DFT results

When TiVS2Se2 in P-3m1 is calculated with rVV10 (remark: without LO-TO splitting), the ω_max(Γ) is 373 cm^-1.